Computed values

transition-state theory on r²SCAN+rVV10 predicts that the reaction [CH3S]* + Mo(CO)6 → [CH3S]Mo(CO)5* + CO at a full inhibitor layer of methanethiol (bound by MeSH → CH3S* + ½ H2; 6.2 per nm²) on clean TiN(100) (1.78 nm² cell, gas at 10 Pa) (remark: not checked against measurements; from a constrained structure, not a true saddle; with estimated vibrations) has a common logarithm of the net per-site reaction rate in s⁻¹ at 150 °C, competition from other reactions ignored of -17.2, a common logarithm of the net per-site reaction rate in s⁻¹ at 250 °C, competition from other reactions ignored of -14.3 and a common logarithm of the net per-site reaction rate in s⁻¹ at 350 °C, competition from other reactions ignored of -12.3.
transition-state theory on rev-vdW-DF2//r²SCAN+rVV10 gives the reaction Hf(OtBu)4 → C16H35HfO4* + H* (by C-H scission, on the surface's metal atoms; Hf(OtBu)4 = tetrakis(tert-butoxo)hafnium) on Ru(0001), with a quarter layer of O in hcp hollows (2×2) (1.76 nm² cell, gas at 10 Pa) (remark: this method missed its lab check on sticking probabilities; assumes that the H is carried off; includes a rearrangement of the surface; other bonds change too; with estimated vibrations) a common logarithm of the net per-site reaction rate in s⁻¹ at 150 °C, competition from other reactions ignored of 4.1, a common logarithm of the net per-site reaction rate in s⁻¹ at 250 °C, competition from other reactions ignored of 3.1, a common logarithm of the net per-site reaction rate in s⁻¹ at 350 °C, competition from other reactions ignored of 1.5 and a common logarithm of the net per-site reaction rate in s⁻¹ at 450 °C, competition from other reactions ignored of 0.3.
transition-state theory on optB88-vdW//r²SCAN+rVV10 gives the reaction N-H* + RuCp2 → N-Ru(C5H5)* + CpH (RuCp2 = bis(cyclopentadienyl)ruthenium) on Si(100)(2×1) saturated with one NH₂/H pair per dimer (all NH₂ on one side of the row) (1.18 nm² cell, gas at 10 Pa) (remark: r2SCAN+rVV10 missed its lab check on sticking probabilities; a higher saddle may lie on the way; with estimated vibrations) an E_a(from adsorbed state, 250 °C) in the Arrhenius rate law of 2.04 eV, a log10 of the forward rate constant from the adsorbed state (s⁻¹) at 250 °C of -6.1, a decadic logarithm of the reverse reaction rate constant, k in s⁻¹, at 250 °C of 8.8 and a log10 of the probability of reaction per gas-surface collision at 250 °C of -16.2.
r²SCAN+rVV10 gives MoO2Cl2 adsorbed on a full inhibitor layer of butylphosphonic acid (bound by BuPO3H2 → PC4H10O3* + ½ H2; 5.4 per nm²), less one molecule per cell, on Co(0001) (clean surface) (1.47 nm² cell) (remark: it binds more strongly between the inhibitors) a minimum O(molecule)–H(inhibitor) distance of 2.43 Å, a Δz of the precursor's Mo from the undisturbed layer's top heavy atom, positive above it of 0.7 Å and an adsorbate net charge from Bader analysis of -0.29 e.
transition-state theory on rev-vdW-DF2//r²SCAN+rVV10 predicts that dicarbonyl(cyclopentadienyl)(ethyl)ruthenium adsorbed on a full inhibitor layer of bis(dimethylamino)dimethylsilane (bound by SiMe2(NMe2)2 + H* → SiC4H12N* + C2H7N; 2.1 per nm²) on amorphous SiO₂ film surface with an areal OH density of 4.1/nm² (1.45 nm² cell, gas at 10 Pa) (remark: not checked against measurements; one patch of a glass that a learned potential made; the slab has a lower form; with estimated vibrations) has a log10 of the equilibrium fractional coverage by the intact molecule at 250 °C, ignoring reactions of -7.9.
transition-state theory on optB88-vdW//r²SCAN+rVV10 predicts that (cyclopentadienyl)tris(dimethylamido)zirconium adsorbed on a full inhibitor layer of aniline (bound by aniline → C6H6N* + ½ H2; 2.7 per nm²), less one molecule per cell, on bare W(110) (1.48 nm² cell) (remark: not checked against measurements; with estimated vibrations) has an Arrhenius activation energy of molecular desorption at 250 °C of 1.51 eV, a log10 of the molecular desorption rate constant in s⁻¹ at 150 °C of 6.1, a log10 of the molecular desorption rate constant in s⁻¹ at 250 °C of 9.6 and a log10 of the molecular desorption rate constant in s⁻¹ at 350 °C of 11.9.
r²SCAN+rVV10 predicts that the reaction InCp → In* + C5H5* (InCp = (cyclopentadienyl)indium) at a full inhibitor layer of butanethiol (bound by BuSH → C4H9S* + ½ H2; 5.9 per nm²) on bare Mo(110) (1.54 nm² cell) (remark: not checked against measurements; other bonds change too; the inhibitors move aside, over an unknown barrier) has an adsorbed-product state energy with respect to the isolated reactants of 1.26 eV.
transition-state theory on r²SCAN+rVV10 gives the reaction Ru(tmm)(CO)3 → Ru(tmm)(CO)2* + CO (Ru(tmm)(CO)3 = tricarbonyl(trimethylenemethane)ruthenium) on m-HfO₂(1̄11) with surface chlorine in both bridging (6.9 nm⁻²) and terminal (2.3 nm⁻²) positions (1.31 nm² cell, gas at 10 Pa) (remark: this method missed its lab check on sticking probabilities; includes the strain of a crowded layer) a common logarithm of the net per-site reaction rate in s⁻¹ at 150 °C, competition from other reactions ignored of -16.2, a common logarithm of the net per-site reaction rate in s⁻¹ at 250 °C, competition from other reactions ignored of -12.9, a common logarithm of the net per-site reaction rate in s⁻¹ at 350 °C, competition from other reactions ignored of -10.7 and a common logarithm of the net per-site reaction rate in s⁻¹ at 450 °C, competition from other reactions ignored of -9.0.
transition-state theory on optB88-vdW//r²SCAN+rVV10 gives tricarbonyl(trimethylenemethane)ruthenium adsorbed on bare TiC(100) (1.21 nm² cell) (remark: not checked against measurements; a lower, reacted state exists) an Arrhenius activation energy of molecular desorption at 250 °C of 1.40 eV, a log10 of the molecular desorption rate constant in s⁻¹ at 150 °C of 3.6, a log10 of the molecular desorption rate constant in s⁻¹ at 250 °C of 6.8, a log10 of the molecular desorption rate constant in s⁻¹ at 350 °C of 8.9 and a log10 of the molecular desorption rate constant in s⁻¹ at 450 °C of 10.5.
transition-state theory on r²SCAN+rVV10 gives the reaction HfCl4 → HfCl4 (which only trades Cl with the surface, and is left with no bond to it) on half-monolayer Cl adsorbed in the fourfold hollows of Cu(100) (c(2×2) overlayer) (1.01 nm² cell, gas at 10 Pa) (remark: this method missed its lab check on sticking probabilities; a product has no bond to the surface, and might desorb) a decadic logarithm of the reverse reaction rate constant, k in s⁻¹, at 250 °C of 1.1.
r²SCAN+rVV10 gives the reaction [C2H5S2]* + Ru(tmm)(CO)3 → [C2H5S2]Ru(tmm)(CO)2* + CO (Ru(tmm)(CO)3 = tricarbonyl(trimethylenemethane)ruthenium) at a full inhibitor layer of 1,2-ethanedithiol (bound by ethanedithiol + NH2* → C2H5S2* + NH3; 3.4 per nm²) on a-Si₃N₄ with 4.3 NH₂/nm² and 4.3 NH/nm² (1.16 nm² cell) (remark: an unconfirmed saddle; one patch of a glass that a learned potential made; the reference layer relaxed to a lower form; the slab has a lower form) an atoms-in-molecules (AIM) charge of the reacting S atom at the transition state of 0.01 e, an atoms-in-molecules (AIM) charge of the reacting Ru atom at the transition state of 0.84 e and an atoms-in-molecules (AIM) charge of the reacting C atom at the transition state of 1.12 e.
optB88-vdW//r²SCAN+rVV10 gives the reaction O-H* + Ru(EtCp)2 → O-Ru(EtCp)* + EtCpH (Ru(EtCp)2 = bis(ethylcyclopentadienyl)ruthenium) at a full inhibitor layer of aniline (bound by aniline + OH* → C6H6N* + H2O; 3.3 per nm²) on hydroxylated hexagonal La2O3(0001), with 10.0 OH per nm² (1.20 nm² cell) (remark: not checked against measurements; from a constrained structure, not a true saddle; the slab has a lower form; the surface has many forms, and lower ones may exist) a TS energy relative to separated reactants of 4.62 eV, an energy barrier with respect to the adsorbed state of 5.61 eV and a ΔE‡ shift of the TS level by the inhibitor (inhibited − uninhibited, best site on each) of 3.53 eV.
transition-state theory on HSE06-D3(BJ)//r²SCAN+rVV10 gives the reaction Co(CO)2(C5H4)* + H2 → Co(CO)(C5H4)(H2)* + CO (with the co-reactant's H-H bond parted) on Cu2O(100) with 5.6 bridging OH per nm² (a model of copper's native oxide), carrying the product of CoCp(CO)2 → C7H4CoO2* + H* (by C-H scission) (1.43 nm² cell, gas at 10 Pa) (remark: not checked against measurements; a higher saddle may lie on the way; a spin crossing wasn't calculated; an approximate top, which may be no true saddle; its electronic state is in doubt; the precursor's own reaction is doubtful; with estimated vibrations) an E_a(from adsorbed state, 250 °C) in the Arrhenius rate law of 1.64 eV, a log10 of the forward rate constant from the adsorbed state (s⁻¹) at 250 °C of -3.7, a decadic logarithm of the reverse reaction rate constant, k in s⁻¹, at 250 °C of 4.6 and a log10 of the probability of reaction per gas-surface collision at 250 °C of -16.5.
transition-state theory on ωB97M-V//r²SCAN+rVV10 gives the reaction Mo(NMe2)3* + H2 → MoH(NMe2)2* + HNMe2 (with further changes of bonds) on hydroxylated monoclinic ZrO2(-111), with 4.5 bridging OH per nm², carrying the product of O-H* + Mo(NMe2)4 → O-Mo(NMe2)3* + HNMe2 (1.33 nm² cell, gas at 10 Pa) (remark: not checked against measurements; a barrierless path may exist; the precursor's own reaction is doubtful) a log10 of the probability of reaction per gas-surface collision at 250 °C of -10.9.
transition-state theory on HSE06-D3(BJ)//r²SCAN+rVV10 predicts that MoO2Cl2 adsorbed on germanium (100) surface, 2×1 dimer reconstruction, with one hydrogen atom on each dimer atom (1.28 nm² cell) (remark: not checked against measurements) has an Arrhenius activation energy of molecular desorption at 250 °C of 0.56 eV, a log10 of the molecular desorption rate constant in s⁻¹ at 150 °C of 9.7, a log10 of the molecular desorption rate constant in s⁻¹ at 250 °C of 11.0, a log10 of the molecular desorption rate constant in s⁻¹ at 350 °C of 11.9 and a log10 of the molecular desorption rate constant in s⁻¹ at 450 °C of 12.5.
optB88-vdW//r²SCAN+rVV10 gives the reaction [C6H6N]* + HfCl4 → Cl* + [C6H6N]HfCl3 at a full inhibitor layer of aniline (bound by aniline → C6H6N* + H*; 2.7 per nm²) on pristine amorphous Al₂O₃ (1.11 nm² cell) (remark: not checked against measurements; one patch of a glass that a learned potential made) a reaction energy to the fully separated products, referenced to the separated reactants of 0.41 eV.